DFT results

Within HSE, MgAlPSe (Pmn21) is found to have a calculated Eg of 3.19 eV.